GdSe3Yb (Cmcm, orthorhombic) by r2SCAN+rVV10 => atomic volume 25.4 Å3/atom
CaLa2Rh (R3m, rhombohedral) by DFT-r2SCAN => enthalpy of formation -0.43 eV atom⁻¹
GaSiTi4 (P4/mcc, tetragonal) by DFT-r2SCAN => net magnetization 0.00 μB per atom
Ag3BS4 (Pmn21, orthorhombic) by DFT-r2SCAN => enthalpy of formation -0.15 eV atom⁻¹
CrW8 (I4/mmm, tetragonal) by DFT-r2SCAN => interband contribution to ε_2 at 3 eV 21, interband contribution to ε_2 at 5 eV 21
Ca2InO6Rh (P21/c, monoclinic) by DFT-HSE06 => theoretical band gap 1.38 eV
Cl6FLi4V (R3m, rhombohedral) by r2SCAN+U => valence band effective density of states N_v at 300 K 3.1e+20 cm^-3, valence-band separation E_v1 − E_v2 within the VBM spin channel 0.07 eV, energy separation between the spin-up and spin-down valence-band maxima 0.70 eV
Ga3Ni (Cmcm, orthorhombic) by DFT-r2SCAN => plasma energy 5.92 eV, v_F,rms 8.97 ×10⁵ m/s, figure of merit ρ_0λ 13.1 ×10⁻¹⁶ Ω m², ħω_p,min 5.41 eV, Drude plasma energy (maximum over directions) 6.56 eV, electrical resistivity times electron mean free path (ρ·λ) for transport along the best axis 10.6 ×10⁻¹⁶ Ω m²
MgRhSn2 (Cmcm) by DFT-r2SCAN => elastic modulus c44 36.9 GPa, elastic modulus c55 72.9 GPa, elastic modulus c66 30.4 GPa
Ti3Zn2 (I4/mmm, tetragonal) by DFT-r2SCAN => Ti 3d electron count per atom (filled states) 3.1, centroid of the occupied Ti 3d PDOS (E_F = 0) -1.45 eV, Zn 3d electron count per atom (filled states) 9.9, centroid of the occupied Zn 3d PDOS (E_F = 0) -7.34 eV
Ni2PtSe4 (P-1, triclinic) by DFT-r2SCAN => real dielectric function ε_1(633 nm) -1.4, imaginary part of the dielectric function at 633 nm 17
NaMn(SCN)3·3H2O (P-3, trigonal) by r2SCAN+rVV10 => convex hull distance ΔE_hull 151 meV per atom, E_coh per atom 4.30 eV atom⁻¹, ρ_calc 1.93 g/cm³